First-principles data

Q: What does QSGW with the vertex give for trigonal Li₂CdSe₂ [P3m1]?
A: The QP energy gap at the vertex-corrected QSGW level is 2.75 eV and the minimum direct band gap from QSGW with vertex corrections is 2.75 eV.